Computed values

Q: What does r²SCAN give for Ba2LaSbO6 [No. 12]?
A: The shortest distance from La to another atom is 2.365 Å.